Calculated properties

Formula & Case & Functional & Remark & Zero-point correction to the activation barrier (from the start of the path) [eV] & Zero-point energy correction to the TS energy with respect to the isolated reactants [eV] \\
\hline
β-Si$_{3}$N$_{4}$(0001) with a mixed termination of 6.0 NH$_{2}$ nm⁻² and 6.0 NH nm⁻² & etch step (*N)2ZrF2 + HF(g) → (*N)ZrF3 + *NH (HF breaking the Zr-N back bond; once the site has reacted with 1 HF; Zr in place of the reacting Si atom; the site also has a dative bond to *NH; the site also has a dative bond to *NH2), 1.50 nm² surface cell & r²SCAN+rVV10 & the saddle covers only a later part of the step; the saddle may be that of another motion & -0.02 & 0.09 \\